perovskite KMgF3 (No. 221), S on the F site (SF) by r²SCAN with HSE06 band edges (remark: further charges may be stable) -> spectral width of the emission at T = 300 K (h⁺ capture, initial q = -1) 0.69 eV
hexagonal Zr5Sb3S (No. 193), dilute Hf impurity by r2SCAN (remark: it replaces Zr; with a chemical potential of -0.96 eV for the replaced atom) -> E_sol relative to the pure solute element -0.52 eV
YScO3 (Pnma), F on O's site, site 4c at 0.44 0.25 0.63, in the growth that favours it most by r²SCAN with HSE06 band edges (remark: further charges may be stable) -> defect formation energy with E_F halfway between the VBM and CBM -1.01 eV
W2SeS3 (Pm), W vacancy, site 1b at 0.49 0.5 1.0, in the growth that favours it most by r²SCAN+rVV10 with HSE06 band edges (remark: further charges may be stable) -> formation energy (charge +2, Fermi level at VBM) 5.37 eV, formation energy (charge +1, Fermi level at VBM) 4.57 eV, formation energy (charge 0, Fermi level at VBM) 4.38 eV, formation energy (charge -1, Fermi level at VBM) 4.79 eV, formation energy (charge -2, Fermi level at VBM) 5.62 eV, formation energy (charge -3, Fermi level at VBM) 6.92 eV
InGaAs2 (P-4m2), Co migration by the interstitial mechanism, ordered zinc-blende, charge +1, unpaired electrons: 2 by r2SCAN (remark: The search reached its limit of time before it had tried every likely hop, so a lower path is likelier than usual) -> energy barrier for migration within the (0 0 1) plane 0.22 eV, 3D migration energy E_m (upper bound) 0.40 eV
LaRh3B (Pm-3m), (111) surface, ending in B over LaRh3 by r2SCAN -> vacuum work function 4.2 eV
wurtzite GaAs, (21-30) surface plane, GaAs-terminated, with GaAs beneath, from the bulk band edges by HSE06 -> conduction band minimum below the vacuum level 3.8 eV [expt.: GaAs (zincblende, F-43m): electron affinity = 4.05 eV (298 K)]
anatase TiO2, Y-Al pair (YTi–AlTi) by HSE06 (remark: the host may rearrange around Al_Ti–Y_Ti(+1); a lower state of Al_Ti–Y_Ti(+1) may be missing) -> total spin moment for q = +1 1 Bohr magnetons
orthorhombic ordered Mg0.5Cd0.5Te (No. 26), Te-on-Cd antisite (TeCd) by HSE06 -> (+1/+2) level relative to the valence band maximum 0.30 eV, (+1/+2) level's depth below the conduction band minimum 2.12 eV, (0/+1) level relative to the valence band maximum 0.57 eV, (0/+1) level's depth below the conduction band minimum 1.85 eV, (−2/0) level relative to the valence band maximum 1.64 eV, (−2/0) level's depth below the conduction band minimum 0.77 eV
alpha-YSF (P4/nmm), self-trapped electron by r2SCAN (remark: no self-trapped carrier was found) -> self-trapping energy E_ST 0.00 eV
rhombohedral Y3ScO6 (No. 148), native Sc interstitial (Sc_i) by r²SCAN with HSE06 band edges (remark: further charges may be stable) -> unpaired electron count at charge +3 0.00, unpaired electron count at charge +2 1, unpaired electron count at charge 0 1, unpaired electron count at charge -1 2
Ta2Ni21B6 (Fm-3m), dilute Mn solute by r2SCAN (remark: it replaces Ni; with a chemical potential of -0.09 eV for the replaced atom) -> E_sol relative to the pure solute element -0.88 eV
Pb2ZrTiO6 (R3m), (11-20) surface, ending in O over half a plane of O and Pb2ZrTiO2, from the bulk band edges by HSE06 -> ionisation energy 5.4 eV
orthorhombic La3CuO2S3 (No. 62), (101) surface plane, S-terminated, with La and S beneath by r2SCAN -> average surface stress (f_xx + f_yy)/2 (positive in tension) -0.2 N/m
Sc2S1.1Se1.9 (No. 70), random solid solution by HSE06 -> computed E_g 1.6 eV
Mg2B (P-3m1), (0001) surface, ending in Mg over Mg and 2 B by r2SCAN -> outward relaxation of surface Mg atoms relative to the slab center 0.07 Å
monoclinic La2YRhO6 (No. 14), vacant La site (VLa) by r²SCAN with HSE06 band edges (remark: further charges may be stable) -> unpaired electron count at charge -2 1, unpaired electron count at charge -3 0.00
monoclinic ordered Mg0.125Zn0.875O (No. 8), (001) surface plane, Zn2O2-terminated, with MgZnO2 beneath and, on the other side, Zn2O2-terminated, with Zn2O2 and MgZnO2 beneath by r2SCAN -> average surface energy of the two slab faces 1.13 J m⁻², occupied surface-state level above the bulk VBM 0.40 eV, tensile surface stress averaged over both faces and all in-plane directions -1.5 N/m
delta-GeS2, native S interstitial (S_i) by HSE06 -> (0/+2) level relative to the valence band maximum 0.55 eV, (0/+2) level's depth below the conduction band minimum 2.80 eV, (−2/0) level relative to the valence band maximum 3.24 eV, (−2/0) level's depth below the conduction band minimum 0.12 eV
monoclinic CsDyMo2O8 (No. 13), (100) surface plane, terminated by a half-occupied layer of Cs, with O beneath, from the bulk band edges by r2SCAN (remark: 4f levels left out) -> conduction band minimum below the vacuum level 1.3 eV
tetragonal Hf2Pd2AlSb (No. 122), Sn on the Sb site (SnSb), at the allowed chemical potentials that minimize its formation energy by r²SCAN with HSE06 band edges -> formation energy (charge 0, Fermi level at VBM) 0.72 eV, formation energy (charge -1, Fermi level at VBM) 0.77 eV
HgCdS2 (Pna21), (110) surface, ending in HgS over HgS, from the bulk band edges by r²SCAN+rVV10 -> conduction band minimum below the vacuum level 4.9 eV
orthorhombic La2MgZnS5 (No. 36), (010) surface plane, S-terminated, with Mg beneath, from the bulk band edges by HSE06 -> conduction band minimum below the vacuum level 4.1 eV
orthorhombic Zr2Al3 (No. 43), (010) surface plane, terminated by a half-occupied layer of Al, with Zr beneath by r2SCAN -> surface formation energy 2.1 J m⁻²